With r2SCAN+D3(BJ), we obtain for ScSbSeTe₂ (No. 160) a bulk modulus of 36 GPa.
With PET-OMat-S (machine-learned potential), we obtain for RhCo₇ (No. 187) a bulk modulus of 151 GPa.
Calculations on Rh₇Al (No. 225) with GFN1-xTB (tight binding) yield a bulk modulus of 184 GPa.
With WC, we obtain for SrCa₃O₄ (No. 221) a bulk modulus of 109 GPa.
With DFT-r2SCAN, we obtain for TaZnAl2 (I-4m2) a bulk modulus of 138 GPa.
With DFT-HSE06, we obtain for SrPdPO₆ (No. 149) a bulk modulus of 126 GPa.
Calculations on TiFeRhGe (No. 216) (on the lattice of MnFeRhGe) with DFT-r2SCAN yield a bulk modulus of 253 GPa.
With PET-OMAD-S+D3(BJ) (machine-learned potential), we obtain for RbKHfCl₆ (No. 82) a bulk modulus of 19 GPa.
Calculations on LiLaTe₂ (No. 166) with AM05 yield a bulk modulus of 33 GPa.
Calculations on Sn₃Ge₃STe₅ (No. 8) with PET-OMAD-S (machine-learned potential) yield a bulk modulus of 35 GPa.
With MACE-MPA-0 (machine-learned potential), we obtain for CuZn₂Ge (No. 194) a bulk modulus of 84 GPa.
With PET-OMat-S (machine-learned potential), we obtain for IrNi₄CuAl₄ (No. 8) a bulk modulus of 170 GPa.
With SevenNet-0 (machine-learned potential), we obtain for ZrTaCoNi₃ (No. 9) a bulk modulus of 195 GPa.
With DFT-PBEsol, we obtain for Ba₂BiBr (No. 166) a bulk modulus of 22 GPa.
Calculations on Hf₂ZrVN₄ (No. 47) (on the lattice of Hf2ZrTiN4) with DFT-r2SCAN yield a bulk modulus of 261 GPa.
With AM05, we obtain for CsLi₂I₃ (No. 115) a bulk modulus of 12 GPa.